rSCAN predicts that Pb2ZrHfO6 (Pmm2) (-1% biaxial strain in the (001) plane) has a calculated band gap of 2.6 eV.
DFT (LDA) gives a 2D slab of SnCdO2 (remark: doubtful) an electron affinity of 3.2 eV.